Simulation summary

compound & symmetry & method & result \\
\hline
CaYCuSeS2 & Cmcm & r2SCAN meta-GGA & energy separation between the two highest valence bands 0.00 eV \\
AgAu2Zn5 & I4/mmm & r2SCAN meta-GGA & plasma frequency ω$_p$ 8.43 eV; rms band velocity at the Fermi level 13.7 ×10⁵ m/s; ρλ 9.80 ×10⁻¹⁶ Ω m²; lowest plasma frequency ω$_p$ 7.84 eV; ω$_p$,max 8.70 eV; ρ$_{0λ}$ along the best axis 9.28 ×10⁻¹⁶ Ω m² \\